Within WC, LaNbO6Pb2 in I4/m, No. 87 is found to have a calculated lowest direct band-gap energy E_dir of 1.789 eV.